HSE06 on r²SCAN geometries run on non-crystalline InGaZnO4, O atom (bonded to 1 In, 1 Ga and 2 Zn; 2.68 Å from the defect) at interstitial H (charge +1; as a hydroxyl; nearest metals Ga at 2.3 Å, Zn at 2.6 Å, In at 2.8 Å, In at 2.9 Å and In at 3.0 Å) (remark: such values missed their lab check; a learned potential made the glass; includes a lasting rearrangement of the glass) finished: quadrupole coupling C_Q of ¹⁷O = 3.55 MHz